Simulation summary

With r2SCAN meta-GGA, we obtain for Mg₂TeSO₈ [P-4m2] a volume of 22.7 Å³ per atom.